Simulation summary

[RPBE//r2SCAN+rVV10] Si(111) with one Cl bonded to every outermost Si atom, etch step (*Si)3SiCl + Cl(g) → (*Si)2SiCl2 + *Si• (Cl• breaking the Si-Si back bond), 1.15 nm² slab cell (remark: r2SCAN+rVV10 missed its lab check on barriers; its electronic state is in doubt; semilocal DFT tends to lower or remove radicals' barriers; the etchant has already bound at the start; the saddle may be that of another motion): activation energy referenced to the starting configuration of the path = 0.13 eV, overall energy barrier (largest energy rise from any state to any later state) = 0.58 eV
[HSE06-D3(BJ)//r2SCAN+rVV10] α-cristobalite SiO2(101) with 4.9 single silanols per nm², reaction O-AlEt2* → O-Al(CH2CH2)* + C2H6 (hydrogen transfer between ligands; following O-H* + AlEt3 → O-AlEt2* + C2H6; the grafted Al is bonded to one O and one OH of the surface), 1.63 nm² cell (remark: not checked against measurements; a lower path may exist): E_a = 3.05 eV, reverse activation barrier measured from the adsorbed final state = 1.47 eV